Formula  Case  Method  Remark  Result
amorphous In-Zn oxide (In:Zn = 1:3)  O atom (bonded to 4 Zn at 1.94 to 2.04 Å), defect-free, quenched sample 7  HSE06 on r²SCAN geometries  such values missed their lab check; a learned potential made the glass  nuclear quadrupole coupling constant C_Q of ¹⁷O -1.68 MHz
a-InGaO (In:Ga = 1:5)  O atom (bonded to 2 In and 2 Ga; 2.80 Å from the defect) at interstitial H (charge +1; as a hydroxyl; nearest metals Ga at 2.5 Å, In at 2.6 Å, Ga at 2.6 Å, Ga at 2.7 Å and In at 2.8 Å)  r2SCAN  such values missed their lab check; a learned potential made the glass  nuclear quadrupole coupling constant C_Q of ¹⁷O -2.58 MHz; electric-field-gradient (EFG) asymmetry η 0.41